Calculated properties

* amorphous InGaZnO4 of low density (5.53 g/cm³), O atom (bonded to 1 Ga and 3 Zn; 3.63 Å from the defect) at an O vacancy (charge +2; the missing O was bonded to 1 Ga and 2 Zn; nearest metals Zn at 2.2 Å, Ga at 2.3 Å, Zn at 2.5 Å, Zn at 3.1 Å and Ga at 3.7 Å): DFT-r2SCAN (remark: such values missed their lab check; a learned potential made the glass) ¹⁷O quadrupolar coupling constant C_Q 1.91 MHz, electric field gradient asymmetry parameter 0.38